AlInAg2Te4 (space group No. 82), (101)-oriented surface, Ag termination above Te and Ag, from the bulk band edges by r2SCAN+rVV10 → electron affinity 4.17 eV
SrGa3B4O12 (space group No. 155), (01-12)-oriented surface, GaB termination above 2 O by r2SCAN → surface energy 0.84 J/m2
Ag5Cu (space group No. 123), (100)-oriented surface, CuAg2 termination above 3 Ag by r2SCAN → work function 4.17 eV
CrFe3Al2 (space group Cmmm), (021) surface, ending in Fe over Al by r2SCAN → work function 4.30 eV
BiAl2Sb (space group No. 122), Al-site Mg (Mg_Al), growth conditions giving the lowest defect formation energy by r2SCAN+rVV10 with HSE06 band edges → formation energy with Fermi level at valence band top (charge 0) 0.91 eV, formation energy with Fermi level at valence band top (charge -1) 0.94 eV
La2O2Te (space group No. 139), O self-interstitial (O_i) by r2SCAN with HSE06 band edges (remark: further charges may be stable) → transition level above valence band (0/-2) 1.24 eV, transition level below conduction band (0/-2) 1.53 eV
Ga4SrO7 (space group No. 15), (31-1)-oriented surface, O termination above GaO, from the bulk band edges by r2SCAN → electron affinity 3.86 eV
Sc3SeS2 (space group No. 71), (010)-oriented surface, Sc3SeS2 termination above Sc3SeS2 by r2SCAN → work function 2.85 eV